Calculated properties

## Y4NiPd3Si2 (Cm, no. 8)
r2SCAN meta-GGA results
density of states within about 0.4 eV of the Fermi energy: 0.606 states/eV per atom
alloy formation enthalpy from the Immm parent compounds Y2Ni2Si and Y2Pd2Si: 2.219 meV/atom

## Pt6Ni5P (Immm, no. 71), (001)-oriented surface, 17.2 Å thin film
r2SCAN meta-GGA results
net magnetic moment μ: 0.48 μB/atom